Computed values

crystal  symmetry  system  expt.  method  remark  result
TeS  P6₃/mmc, hexagonal  -  -  DFT (PBEsol)  -  density of states within about 0.2 eV of the Fermi level 0.602 states/eV per atom; energy relative to the P1 structure 220.0 meV/atom
B2 FeCo  -  (110) in-plane biaxial strain of -2.4%  unstrained FeCo (CuZn type, Pm-3m): ordered moment 3 μB (for Fe, ordered state)  r²SCAN-L  -  density of states within about 0.2 eV of the Fermi level 0.684 states/eV per atom; mean Fermi velocity 4.087 10⁵ m/s; spin polarisation near the Fermi level -58.44 %; largest spin moment on one atom 2.807 μB; energy relative to the unstrained cell 20.46 meV/atom; mean in-plane stress, positive in tension -11.18 GPa
PtBaK₂O₄  I-4m2, tetragonal  -  -  AM05  -  density of states within about 0.2 eV of the Fermi level 1.378 states/eV per atom
PtWTa₆  I4/mmm, tetragonal  -  -  r²SCAN+D3(BJ)+SOC  -  density of states within about 0.2 eV of the Fermi level 0.556 states/eV per atom
MoSi2-type AlAu₂  -  -  -  HSE06 hybrid DFT  -  density of states within about 0.2 eV of the Fermi level 0.209 states/eV per atom; mean Fermi velocity 13.04 10⁵ m/s
strontium tetrasulfide  P2/m, monoclinic  -  -  DFT (PBEsol)  doubtful  density of states within about 0.2 eV of the Fermi level 0.345 states/eV per atom
Pb₃GeO  Imma, orthorhombic  -  -  DFT-LDA  doubtful  density of states within about 0.2 eV of the Fermi level 0.259 states/eV per atom
Ni₂LaZnAs₂  P-3m1, trigonal  lattice parameters set to MgLaNi₂As₂ values  -  DFT-LDA  -  density of states within about 0.2 eV of the Fermi level 0.588 states/eV per atom
Mo₄C₃Si  Pmm2, orthorhombic  -  -  HSE06 hybrid DFT  -  density of states within about 0.2 eV of the Fermi level 0.264 states/eV per atom
Ti2MoNi  P4/mmm  -  -  HSE06 hybrid DFT  -  density of states within about 0.2 eV of the Fermi level 0.649 states/eV per atom; mean Fermi velocity 4.118 10⁵ m/s
SnSi₂Ge₃  P3m1, trigonal  (0001) in-plane biaxial strain of -0.5%  -  AM05  -  density of states within about 0.2 eV of the Fermi level 0.088 states/eV per atom; energy relative to the unstrained cell 0.590 meV/atom; mean in-plane stress, positive in tension -0.752 GPa
TiTaN₂  Pmc2₁, orthorhombic  -  -  r2SCAN meta-GGA  -  density of states within about 0.2 eV of the Fermi level 0.387 states/eV per atom
WNb₄  I4/m, tetragonal  (001) in-plane biaxial strain of +1.5%  -  vdW-DF3-opt2  -  density of states within about 0.2 eV of the Fermi level 1.138 states/eV per atom; energy relative to the unstrained cell 4.786 meV/atom; mean in-plane stress, positive in tension 3.086 GPa
SiGe  R3, rhombohedral  -  -  DFT-LDA  -  density of states within about 0.2 eV of the Fermi level 0.163 states/eV per atom
MoW₂Nb  Fm-3m, cubic  -  -  rev-vdW-DF2  -  density of states within about 0.2 eV of the Fermi level 0.446 states/eV per atom; mean Fermi velocity 7.842 10⁵ m/s; shear modulus (Hill average) 119.3 GPa; Young's modulus (Hill average) 312.6 GPa; elastic constant C11 468.8 GPa; elastic constant C12 175.9 GPa
Al₃TaCo₂  Cmmm, orthorhombic  -  -  r2SCAN meta-GGA  -  density of states within about 0.2 eV of the Fermi level 0.648 states/eV per atom
scandium monoselenide  F-43m, cubic  -  -  DFT (PBEsol)  -  density of states within about 0.2 eV of the Fermi level 0.662 states/eV per atom; mean Fermi velocity 4.165 10⁵ m/s; Drude plasma energy (mean over directions) 3.450 eV; resistivity times mean free path, ρλ (mean over directions) 17.89 10⁻¹⁶ Ω m²; energy relative to the P63/mmc structure 445.6 meV/atom
PtNb₂  I4/mcm, tetragonal  (001) in-plane biaxial strain of +0.8%  -  r2SCAN meta-GGA  -  density of states within about 0.2 eV of the Fermi level 0.861 states/eV per atom; energy relative to the unstrained cell 3.061 meV/atom; mean in-plane stress, positive in tension 3.485 GPa
Al₂TiInSb₄  I-4, tetragonal  -  -  BLYP  doubtful  density of states within about 0.2 eV of the Fermi level 0.470 states/eV per atom
Mo₃Ta  Immm, orthorhombic  -  -  r2SCAN meta-GGA  -  density of states within about 0.2 eV of the Fermi level 0.438 states/eV per atom; mean Fermi velocity 7.613 10⁵ m/s
Ba2AgCu2  R-3m  -  -  HSE12  doubtful  density of states within about 0.2 eV of the Fermi level 0.510 states/eV per atom
Al₂TiSi  I4/mmm, tetragonal  -  -  r2SCAN meta-GGA  -  density of states within about 0.2 eV of the Fermi level 0.413 states/eV per atom; mean Fermi velocity 4.061 10⁵ m/s; Drude plasma energy (mean over directions) 3.786 eV; Drude plasma energy (in the basal plane) 3.704 eV; Drude plasma energy (along c) 3.944 eV; resistivity times mean free path, ρλ (mean over directions) 15.50 10⁻¹⁶ Ω m²
Ca2CuO3  Immm  -  -  MS2  -  density of states within about 0.2 eV of the Fermi level 0.116 states/eV per atom
MoTa₂Si₆  C222, orthorhombic  -  -  HSE06 hybrid DFT  -  density of states within about 0.2 eV of the Fermi level 0.200 states/eV per atom